DFT results

Holes in the valence band of lanthanum palladium arsenide (LaPdAs) (P63/mmc, #194) was studied in HSE06+SOC, where its thermopower S with 1e+19 carriers/cm³ at 600 K equals 0 μV/K and its thermopower S with 1e+21 carriers/cm³ at 600 K equals 26 μV/K.